Within r²SCAN on r²SCAN+rVV10 geometries, a free-standing θ-Al$_{2}$O$_{3}$(010) slab (C2/m) with 5 cation layers (indexed on a 11.8 × 2.9 × 5.6 Å cell, bare) (remark: not checked against measurements) is found to have an energy of the crystal that it was cut from relative to the bulk α (corundum, R-3c) phase of 54.6 meV per cation.